* initially clean Pd(111) after adsorption of 30.5 F atoms per nm², in-plane supercell area: 0.79 nm2: r²SCAN+rVV10 (remark: a rebuilt layer, which a real surface needn't reach; from a provisional projection; its electronic state is in doubt; r2SCAN+rVV10's magnetism here may be an artefact) ICOHP prior to modification, averaged over the intact Pd–Pd back bonds of a lifted surface Pd that ends up bound to 4 added F -0.96 eV, modified-surface mean ICOHP for the intact backbonds to Pd at a lifted surface Pd atom that binds 4 of the introduced F atoms -0.60 eV